Simulation summary

formula & symmetry & method & result \\
\hline
rhombohedral Mn$_{3}$Sn$_{2}$ intermetallic & No. 166 & DFT-r2SCAN & average volume per atom 19 Å^3/atom \\
tetragonal HfZr$_{2}$TaN (hafnium zirconium tantalum nitride) & No. 123 & DFT-r2SCAN & imaginary part of the interband dielectric function at 0.5 eV 24; imaginary part of the interband dielectric function at 0.75 eV 28; imaginary part of the interband dielectric function at 1 eV 29; imaginary part of the interband dielectric function at 1.25 eV 35; imaginary part of the interband dielectric function at 1.5 eV 32; imaginary part of the interband dielectric function at 2 eV 22 \\